Computed values

We ran DFT-PBE on a (001) film of Cu2Sb (about 12 Å thick, with Sn for the outermost Sb) and found that its vacuum work function is 4.3 eV.
When the (10-10) surface of wurtzite MgTe (P63mc) (8.0 Å film) is calculated with DFT (LDA), the valence band maximum below the vacuum level is 6.0 eV.
When a (001) slab of rutile (TiO2) (thickness t = 8.8 Å) is calculated with DFT-r2SCAN, the EA is 3.8 eV. In the lab, TiO2 (rutile, P42/mnm) shows an electron affinity of 3.9 eV (approximate).
We ran DFT-r2SCAN on VFeBi (F-43m) and found that its Hill shear modulus is 34.35 GPa, its E_Hill is 95.88 GPa, its elastic modulus C11 is 268.3 GPa, its elastic modulus C12 is 95.39 GPa, its elastic modulus C44 is 16.41 GPa and its ν (Hill average) is 0.396.
We ran DFT-PBEsol on a (100) slab of ferroelectric orthorhombic HfO2 (thickness t = 10.4 Å) and found that its EA is 3.1 eV. Experimentally, HfO2 (phase not stated) has an electron affinity of 2.5 eV.
When a neutral vacant Mo site (site 2 of 3) in WMo3Te8 (Pmm2) (24-site supercell, all Δμ = 0 relative to the elemental phases) is calculated with r2SCAN+rVV10, the energy of formation is 3.3 eV.
When the (110) surface of Cd2ZnTe3 (Cmc21) (13.2 Å film) is calculated with RPBE, the valence band maximum below the vacuum level is 5.2 eV.
When a neutral vacant Be site (12-fold site) in Be12Ti (C2/m) (calculated in a cell of 26 atoms) is calculated with DFT-PBEsol, the mean radial displacement of the defect's first coordination shell (positive outward) is 0.011 Å and the largest displacement of a host atom is 0.120 Å.
We ran MACE-MPA-0 (machine-learned potential) on L10 PdPt and found that its atomic volume is 15 A^3/atom.
We ran PBE+D3(BJ) on a 2D form of 2H-TaS2 (P63/mmc) (thickness of 3 layers) and found that its energy of cleavage is 0.5 J m⁻².
When Mn3ZnF8 (P2/m) is calculated with DFT-PBE, the mh* (harmonic average over directions) is 3.737 m0 and the largest atomic spin magnetic moment is 4.491 Bohr magnetons.
We ran DFT-PBE on Al (I4/mmm) and found that its DOS near EF (about ±0.4 eV) is 0.396 states/eV per atom.
We ran DFT-PBEsol on NiCuZn2 (Pmmm) and found that its DOS near EF (about ±0.2 eV) is 0.398 states/eV per atom, its mean Fermi velocity ⟨vF⟩ is 6.674 10⁵ m/s, its Hill shear modulus is 52.31 GPa, its E_Hill is 140.9 GPa, its ν (Hill average) is 0.347 and its polycrystalline longitudinal sound velocity is 5.024 km s⁻¹.
When a (001) slab of Zintl phase NaTl (thickness t = 11.2 Å) is calculated with DFT-PBEsol, the vacuum work function is 3.0 eV.
We ran DFT-PBE on Cd2In2AlGaO8 (C2/m) and found that its enthalpy of formation is -1.7 eV atom⁻¹.
When a (100) slab of InAl2P2As (Imm2) (thickness t = 4.0 Å) is calculated with DFT-PBEsol, the E_surf is 0.7 J m⁻².
When O-site F in MnO (R-3m) (+4.5% biaxial strain in the (0001) plane, 1/16 doping) is calculated with DFT-PBE (remark: doubtful), the net spin magnetization integrated over the cell is 0.000 Bohr magnetons and the largest atomic spin magnetic moment is 4.074 Bohr magnetons.
When a (10-10)-oriented slab of Zn (~11 Å thick, outermost Zn replaced by Pb) is calculated with rev-vdW-DF2, the vacuum work function is 3.9 eV.
We ran DFT-PBE on FeCo4Ni (P3m1) (biaxially strained by +1% in the (0001) plane) and found that its DOS near EF (about ±0.4 eV) is 1.028 states/eV per atom, its spin polarisation in the vicinity of the Fermi level is -44.70 % and its largest atomic spin magnetic moment is 2.370 Bohr magnetons.
We ran DFT-PBEsol on Na4Li2CdBr8 (I4/mmm) and found that its enthalpy of formation is -1.5 eV atom⁻¹.
When a neutral vacant Se site (site 5 of 5) in Cd3Hg3Se5Te (P3m1) (36-site supercell, all Δμ = 0 relative to the elemental phases) is calculated with PW91 (remark: doubtful: it includes the strain energy of another functional's geometry), the energy of formation is 1.7 eV.
We ran DFT (LDA) on EuGe2-type CaSi2 (P-3m1) and found that its DOS near EF (about ±0.2 eV) is 0.182 states/eV per atom and its mean Fermi velocity ⟨vF⟩ is 6.521 10⁵ m/s.
We ran DFT (LDA) on the (110) surface of rutile GeO2 (P42/mnm) (9.5 Å film) and found that its theoretical Eg^dir is 1.143 eV. When bulk GeO2 (rutile, P42/mnm) is measured, the optical gap is 5.35 eV (direct-allowed transition).
We ran LAK on S-site Cl in MnS (R-3m) (1 of 14 replaced) and found that its theoretical largest energy gap near the Fermi level is 1.893 eV and its theoretical HOMO-LUMO gap is 0.000 eV.
When Te2Se (C2) is calculated with PBEsol+D3(BJ) (remark: doubtful: it relaxed to a cell whose proportions differ from the given one's by over 8%), the atomic volume is 27 A^3/atom.
When SnGeBi4Te8 (C2/m) is calculated with rVV10, the electron band mass is 0.12 m0.
When In3AlO6 (R3) is calculated with DFT-PBEsol (remark: doubtful), the mh* (harmonic average over directions) is 2.471 m0.
When GaAlN2 (P4/mmm) is calculated with DFT-PBEsol, the enthalpy of formation is -0.7 eV atom⁻¹.
When a neutral vacant O site (site 1 of 2) in HfZrGe2O8 (I-4) (calculated in a cell of 24 atoms) is calculated with HSE06@PBE, the theoretical largest energy gap near the Fermi level is 3.920 eV and the theoretical HOMO-LUMO gap is 3.920 eV.
When a (11-20) slab of Al4P2AsSb (R3m) (thickness t = 4.1 Å) is calculated with DFT-HSE06, the valence band maximum below the vacuum level is 6.1 eV.
When a 2D form of PbSnO2 (P4mm) (thickness of 2 layers) is calculated with rev-vdW-DF2, the theoretical Eg^dir is 1.107 eV.
When a 2D form of BiSbSeTe2 (P2/m) (thickness of 2 layers) is calculated with PBE+D3(BJ), the electron band mass is 0.08 m0.